Calculated properties

formula & symmetry & theory & result \\
\hline
yttrium hafnium arsenide Y$_2$HfAs$_3$ & P$\bar{3}$m1 & BEEF-vdW & volume 23 Å³/atom \\
Na$_2$CdSTe & P3m1 & MACE-MPA-0 (machine-learned potential) & formation energy -0.9 eV/atom \\